Computed values

adsorbed F atom on the bare (111) surface of nickel, at an adsorbate coverage of 1.20 per square nanometre by rev-vdW-DF2 => shortest bond from adsorbate F to surface Ni 2.04 Å